Calculated properties

Task: estimate the DFT (r2SCAN) result for Y$_{4}$BiSeS$_{2}$ (P2/m).
Answer: CIE L* 63, CIELAB a* (+ red, − green) 7, CIELAB yellow-blue coordinate b* 3 and CIE 1976 a,b chroma 8

Q: What does DFT (r2SCAN) give for BaZn4Ge3 (P4/mmm)?
A: The CIE L* is 78, the CIELAB a* (+ red, − green) is 0.00, the CIELAB yellow-blue coordinate b* is -2 and the CIE 1976 a,b chroma is 2.

Q: What does DFT (r2SCAN) give for Ta$_{5}$Nb$_{5}$Mo$_{2}$ (C2/m)?
A: The CIE L* is 77, the CIELAB a* (+ red, − green) is 2, the CIELAB yellow-blue coordinate b* is -1 and the CIE 1976 a,b chroma is 2.

Q: What does DFT (r2SCAN) give for La$_{2}$IrAu (R-3m)?
A: The CIE L* is 74, the CIELAB a* (+ red, − green) is 11, the CIELAB yellow-blue coordinate b* is 12 and the CIE 1976 a,b chroma is 16.

Task: estimate the DFT (r2SCAN) result for NiCuZn$_{4}$ (C2/m).
Answer: CIE L* 77, CIELAB a* (+ red, − green) 4, CIELAB yellow-blue coordinate b* -4 and CIE 1976 a,b chroma 6

Q: What does DFT (r2SCAN) give for BaGaSn (P6$_{3}$/mmc)?
A: The CIE L* is 72, the CIELAB a* (+ red, − green) is 1, the CIELAB yellow-blue coordinate b* is -3 and the CIE 1976 a,b chroma is 3.

Q: What does DFT (r2SCAN) give for Ti$_{4}$Ru$_{5}$Al (P4/mmm)?
A: The CIE L* is 81, the CIELAB a* (+ red, − green) is -1, the CIELAB yellow-blue coordinate b* is -3 and the CIE 1976 a,b chroma is 3.

Q: What does DFT (r2SCAN) give for Ru$_{4}$Ga$_{3}$Ge (Pmmm)?
A: The CIE L* is 67, the CIELAB a* (+ red, − green) is -5, the CIELAB yellow-blue coordinate b* is -12 and the CIE 1976 a,b chroma is 13.

Q: What does DFT (r2SCAN) give for Zr$_{2}$Zn (I4/mmm)?
A: The CIE L* is 79, the CIELAB a* (+ red, − green) is 1, the CIELAB yellow-blue coordinate b* is -1 and the CIE 1976 a,b chroma is 1.

Task: estimate the r2SCAN+rVV10 result for RuIrTe6 (P-1).
Answer: CIE L* 76, CIELAB a* (+ red, − green) -1, CIELAB yellow-blue coordinate b* -5 and CIE 1976 a,b chroma 5

Task: estimate the DFT (r2SCAN) result for Ca3Cu4Sn4 (Immm).
Answer: CIE L* 71, CIELAB a* (+ red, − green) 2, CIELAB yellow-blue coordinate b* -4 and CIE 1976 a,b chroma 5

Task: estimate the DFT (r2SCAN) result for Pd$_{6}$Ag$_{5}$Bi (Cmmm).
Answer: CIE L* 82, CIELAB a* (+ red, − green) -1, CIELAB yellow-blue coordinate b* 5 and CIE 1976 a,b chroma 5

Task: estimate the DFT (r2SCAN) result for MgAu3Al (Pmmm).
Answer: CIE L* 90, CIELAB a* (+ red, − green) 0.00, CIELAB yellow-blue coordinate b* 3 and CIE 1976 a,b chroma 3

Q: What does DFT (r2SCAN) give for Ca$_{2}$Ir$_{3}$PtGe$_{4}$ (P-4m2)?
A: The CIE L* is 79, the CIELAB a* (+ red, − green) is 4, the CIELAB yellow-blue coordinate b* is 6 and the CIE 1976 a,b chroma is 7.

Task: estimate the DFT (r2SCAN) result for V$_{6}$FeSi (Pm-3).
Answer: CIE L* 84, CIELAB a* (+ red, − green) 0.00, CIELAB yellow-blue coordinate b* 2 and CIE 1976 a,b chroma 2

Task: estimate the DFT (r2SCAN) result for ScPd$_{5}$Te (P4/mmm).
Answer: CIE L* 81, CIELAB a* (+ red, − green) 2, CIELAB yellow-blue coordinate b* 5 and CIE 1976 a,b chroma 5

Task: estimate the DFT (r2SCAN) result for Ca$_{3}$Ni$_{2}$Sn$_{3}$ (C2/m).
Answer: CIE L* 75, CIELAB a* (+ red, − green) 2, CIELAB yellow-blue coordinate b* 8 and CIE 1976 a,b chroma 8

Task: estimate the DFT (r2SCAN) result for Ni$_{2}$InGa$_{5}$ (Immm).
Answer: CIE L* 84, CIELAB a* (+ red, − green) 0.00, CIELAB yellow-blue coordinate b* 6 and CIE 1976 a,b chroma 6

Task: estimate the DFT (r2SCAN) result for BaPd$_{3}$Sn$_{2}$ (P6mm).
Answer: CIE L* 74, CIELAB a* (+ red, − green) 0.00, CIELAB yellow-blue coordinate b* 1 and CIE 1976 a,b chroma 1

Task: estimate the DFT (r2SCAN) result for CoZn (P4/nmm).
Answer: CIE L* 80, CIELAB a* (+ red, − green) 0.00, CIELAB yellow-blue coordinate b* 4 and CIE 1976 a,b chroma 4

Q: What does DFT (r2SCAN) give for YTiP (P4/nmm)?
A: The CIE L* is 71, the CIELAB a* (+ red, − green) is 0.00, the CIELAB yellow-blue coordinate b* is 4 and the CIE 1976 a,b chroma is 4.

Task: estimate the DFT (r2SCAN) result for Ca$_{3}$Rh$_{2}$Sn$_{7}$ (Cmmm).
Answer: CIE L* 75, CIELAB a* (+ red, − green) 3, CIELAB yellow-blue coordinate b* -1 and CIE 1976 a,b chroma 3

Q: What does DFT (r2SCAN) give for ZrNbGe (P4/nmm)?
A: The CIE L* is 76, the CIELAB a* (+ red, − green) is -1, the CIELAB yellow-blue coordinate b* is -2 and the CIE 1976 a,b chroma is 2.

Task: estimate the DFT (r2SCAN) result for Mg$_{3}$Pd$_{4}$Cu (R-3m).
Answer: CIE L* 82, CIELAB a* (+ red, − green) 0.00, CIELAB yellow-blue coordinate b* 5 and CIE 1976 a,b chroma 5

Q: What does DFT (r2SCAN) give for Sr$_{2}$MgIn$_{3}$ (Cm)?
A: The CIE L* is 82, the CIELAB a* (+ red, − green) is 1, the CIELAB yellow-blue coordinate b* is 0.00 and the CIE 1976 a,b chroma is 1.

Task: estimate the DFT (r2SCAN) result for La4RhPt2 (C2/m).
Answer: CIE L* 73, CIELAB a* (+ red, − green) 1, CIELAB yellow-blue coordinate b* 2 and CIE 1976 a,b chroma 2

Q: What does DFT (r2SCAN) give for La2Cu3 (Cmce)?
A: The CIE L* is 83, the CIELAB a* (+ red, − green) is -1, the CIELAB yellow-blue coordinate b* is 10 and the CIE 1976 a,b chroma is 10.

Q: What does DFT (r2SCAN) give for Ca$_{2}$RuGe$_{2}$ (C2/m)?
A: The CIE L* is 71, the CIELAB a* (+ red, − green) is 2, the CIELAB yellow-blue coordinate b* is -2 and the CIE 1976 a,b chroma is 3.

Q: What does DFT (r2SCAN) give for TiMoIr6 (P4/mmm)?
A: The CIE L* is 85, the CIELAB a* (+ red, − green) is 0.00, the CIELAB yellow-blue coordinate b* is -1 and the CIE 1976 a,b chroma is 1.

Task: estimate the DFT (r2SCAN) result for NdPtIn (P-62m).
Answer: CIE L* 77, CIELAB a* (+ red, − green) -2, CIELAB yellow-blue coordinate b* 5 and CIE 1976 a,b chroma 5

Task: estimate the DFT (r2SCAN) result for BaSrPt$_{2}$ (Amm2).
Answer: CIE L* 71, CIELAB a* (+ red, − green) 0.00, CIELAB yellow-blue coordinate b* -3 and CIE 1976 a,b chroma 3

Q: What does DFT (r2SCAN) give for Zr$_{3}$In (I4/mmm)?
A: The CIE L* is 80, the CIELAB a* (+ red, − green) is -5, the CIELAB yellow-blue coordinate b* is 5 and the CIE 1976 a,b chroma is 7.